Computed values

hybrid DFT (HSE06) gives the H-C pair (H_i–C_N) in h-BN (space group P63/mmc, hexagonal) (remark: C_N–H_i(-2) is lower with its parts further apart) an E_bind (> 0 is attractive) for Fermi energy at the conduction band edge of -0.74 eV.